Simulation summary

- TbY3V4O16 (space group C222): r2SCAN shortest V–O distance 1.71 Å, shortest Y–O distance 2.30 Å, shortest Tb–O distance 2.31 Å
- Ca₃ThPu₂N₆ (space group C2/m): r2SCAN shortest Pu–N distance 2.37 Å, shortest Th–N distance 2.45 Å, shortest Ca–N distance 2.52 Å
- Ba₂Ag₃GaGe₄ (space group P4̄m2): r2SCAN shortest Ag–Ge distance 2.67 Å, shortest Ga–Ge distance 2.70 Å, shortest Ba–Ge distance 3.48 Å
- V₄Rh₃Pt₂ (space group C2/m): r2SCAN shortest V–V distance 2.59 Å, shortest V–Rh distance 2.61 Å, shortest V–Pt distance 2.63 Å
- Li₃Pa₃USe₈ (space group R3̄m): r2SCAN shortest Li–Se distance 2.85 Å, shortest Pa–Se distance 2.90 Å, shortest U–Se distance 2.91 Å
- BaAcBS₄ (space group P2₁/m): r2SCAN shortest B–S distance 1.93 Å, shortest Ac–S distance 2.94 Å, shortest Ba–S distance 3.18 Å
- Ca₂IrAuN (space group P4/mmm): r2SCAN shortest Ir–N distance 1.88 Å, shortest Ca–N distance 2.52 Å, shortest Ca–Au distance 3.14 Å
- NaTlN (space group C2/m): r2SCAN shortest N–N distance 1.16 Å, shortest Na–N distance 2.52 Å, shortest Tl–Tl distance 3.24 Å
- Na₂InPuTe₄ (space group P2/m): r2SCAN+rVV10 shortest In–Te distance 3.01 Å, shortest Pu–Te distance 3.11 Å, shortest Na–Te distance 3.18 Å
- CaZnGa3 (space group I4mm): r2SCAN shortest Zn–Ga distance 2.44 Å, shortest Ca–Ga distance 3.18 Å
- CuCo2FeCr8S16 (space group R3m): r2SCAN shortest Fe–S distance 2.27 Å, shortest Co–S distance 2.28 Å, shortest Cu–S distance 2.28 Å, shortest Cr–S distance 2.37 Å
- Y₂Pd₃GaSi₄ (space group P4̄m2): r2SCAN shortest Pd–Si distance 2.38 Å, shortest Ga–Si distance 2.52 Å, shortest Y–Si distance 3.06 Å